Computed values

Crystal  Space group  System  Theory  Result
zinc-blende CdTe  F-43m  neutral Te vacancy, 32-atom cell, Te-rich  DFT (PBEsol)  formation enthalpy 2.6 eV
GaCuSSe(010) surface  Cc  11.5 Å slab  DFT (PBEsol)  surface energy per unit area 0.5 J/m2
tungsten rhenium boride WReB  Fmmm  (110) facet, 8.1 Å slab  DFT (PBEsol)  vacuum work function 4.5 eV
Pt-Cu-Al compound Pt<sub>2</sub>CuAl  P4/mmm  substitutional Sn on the Al site, x_Sn = 25%  PW91  electronic density of states near the Fermi level (within about 0.4 eV) 0.240 states/eV per atom